Computed values

r²SCAN predicts that As1 Mo1 P1(0 1 0) surface [Cmc2<sub>1</sub>] (11.6 Å film) (remark: doubtful: it includes the strain energy of another functional's geometry) has an E<sub>surf</sub> of 1.07 J/m2.
PW91 gives N2 Sc1 Y1(1 1 0) surface [P4/mmm] (4.7 Å film) (remark: doubtful: it includes the strain energy of another functional's geometry) an E<sub>surf</sub> of 0.87 J/m2.
Experiment gives SiO2 (phase not stated) a mean surface energy of 0.287 J/m² (surface free energy in vacuo). PET-MAD-S 1.6 (machine-learned potential) predicts that a (0 0 1)-oriented surface of low cristobalite (SiO<sub>2</sub>) (8.8 Å film) has an E<sub>surf</sub> of 2.18 J/m2.
RPBE gives ordered Sn<sub>0.5</sub>Ge<sub>0.5</sub>O<sub>2</sub>(1 0 0) surface [P-42<sub>1</sub>m] (9.2 Å film) (remark: doubtful: it includes the strain energy of another functional's geometry) an E<sub>surf</sub> of 0.61 J/m2.
GGA-PBEsol predicts that the (11-20) surface of wurtzite CdSe [P63mc] (6.5 Å film) has an E<sub>surf</sub> of 0.33 J/m2.
BLYP gives Ge5 Si1 W3(0 1 0) surface [Fmm2] (21.2 Å film) (remark: doubtful: it includes the strain energy of another functional's geometry) an E<sub>surf</sub> of 0.93 J/m2.
GGA-PBEsol gives Ge2 Si4 Ta1 W2(0 1 0) surface [Cm] (4.6 Å film) an E<sub>surf</sub> of 2.15 J/m2.
As measured, the (110) surface of InP (F-43m) has a surface energy of 0.86 J/m² ((110) face, fracture surface energy). GGA-PBE predicts that zinc-blende InP(1 1 0) surface (4.2 Å film) has an E<sub>surf</sub> of 0.46 J/m2.
GGA-PBE gives B20 OsSi(0 0 1) surface (9.5 Å film) (remark: doubtful: it includes the strain energy of another functional's geometry) an E<sub>surf</sub> of 2.67 J/m2.
MACE-MPA-0 (machine-learned potential) gives the (110) surface of W2GeSi3 [P4mm] (4.6 Å film) an E<sub>surf</sub> of 1.68 J/m2.
GGA-PBEsol gives As1 Hg1 K1(11-20) surface [P6<sub>3</sub>/mmc] (9.0 Å film) an E<sub>surf</sub> of 0.38 J/m2.
r²SCAN predicts that the (11-20) surface of Ca2SeTe [R3m] (9.5 Å film) has an E<sub>surf</sub> of 0.41 J/m2.
GGA-PBEsol gives the (001) surface of CoWP [Pnma] (13.5 Å film) (remark: doubtful: it includes the strain energy of another functional's geometry) an E<sub>surf</sub> of 2.85 J/m2.
Experiment gives Zr (α (hcp), P63/mmc) a mean surface energy of 1.9 J/m². LDA gives hcp Zr(0001) surface (7.7 Å film) (remark: doubtful: it includes the strain energy of another functional's geometry) an E<sub>surf</sub> of 1.84 J/m2.
SevenNet-0 (machine-learned potential) gives L12 FeNi<sub>3</sub>(1 1 1) surface (8.1 Å film) an E<sub>surf</sub> of 1.66 J/m2.
GGA-PBE predicts that Ga2 N1 P1(11-20) surface [P3m1] (3.6 Å film) has an E<sub>surf</sub> of 0.24 J/m2.
MACE-MPA-0 (machine-learned potential) predicts that As1 In3 N1 P1(11-20) surface [P3m1] (6.0 Å film) has an E<sub>surf</sub> of 0.45 J/m2.
GGA-PBEsol gives O2 Sn1(0001) surface [P3<sub>1</sub>21] (10.4 Å film) an E<sub>surf</sub> of 0.58 J/m2.
EAM (force field) gives Al3 Cu1(0 1 0) surface [C2/m] (8.4 Å film) an E<sub>surf</sub> of 1.26 J/m2.
revPBE gives the (100) surface of Cd2ZnS3 [C2] (12.0 Å film) (remark: doubtful: it includes the strain energy of another functional's geometry) an E<sub>surf</sub> of 0.36 J/m2.
PET-MAD-S 1.6 (machine-learned potential) gives the (100) surface of GaAlS3 [C2/m] (15.1 Å film) an E<sub>surf</sub> of 0.23 J/m2.
GGA-PBE predicts that Ba1 Si2(11-20) surface [P6/mmm] (4.1 Å film) (remark: doubtful: it includes the strain energy of another functional's geometry) has an E<sub>surf</sub> of 0.56 J/m2.
GGA-PBE predicts that Ga1 Se1(11-20) surface [P6<sub>3</sub>/mmc] (3.8 Å film) has an E<sub>surf</sub> of 0.13 J/m2.
Stillinger-Weber (force field) predicts that zinc-blende HgSe(1 1 0) surface [F-43m] (11.1 Å film) has an E<sub>surf</sub> of 0.53 J/m2.
rigid-ion Morse (force field) predicts that ordered Zr<sub>0.5</sub>Ti<sub>0.5</sub>O<sub>2</sub>(1 1 0) surface [Pmc2<sub>1</sub>] (10.7 Å film) has an E<sub>surf</sub> of 0.83 J/m2.
MACE-MPA-0 (machine-learned potential) gives Co3 Fe1(1 1 0) surface [Pmmm] (4.0 Å film) an E<sub>surf</sub> of 2.02 J/m2.
PET-OMat-S (machine-learned potential) gives α′-CoFe(1 1 0) surface (5.9 Å film) an E<sub>surf</sub> of 2.35 J/m2.
PET-OMat-S+D3(BJ) (machine-learned potential) gives NaCl-type CdS(0 0 1) surface (5.4 Å film) an E<sub>surf</sub> of 0.51 J/m2.
PET-OMat-S (machine-learned potential) predicts that Co1 Pd1(1 0 0) surface [Pmmn] (7.9 Å film) has an E<sub>surf</sub> of 1.77 J/m2.
PBE+D3(BJ) predicts that tetragonal GeO<sub>2</sub>(0 0 1) surface (8.7 Å film) (remark: doubtful: it includes the strain energy of another functional's geometry) has an E<sub>surf</sub> of 2.27 J/m2.
PET-OMat-S (machine-learned potential) predicts that the (001) surface of LaAsO3 [P21/m] (12.1 Å film) has an E<sub>surf</sub> of 0.42 J/m2.
GGA-PBEsol gives orthorhombic PtSi(1 0 0) surface (16.8 Å film) an E<sub>surf</sub> of 1.74 J/m2.